Simulation summary

| formula | space group | theory | remark | energy of mixing from Cr4Al and Cr4In in the I4/m structure [meV/atom] |
|---|---|---|---|---|
| triclinic AlCr8In | P-1, No. 2 | rev-vdW-DF2 | not the ground state; doubtful: it includes the strain energy of another functional's geometry | 15.26 |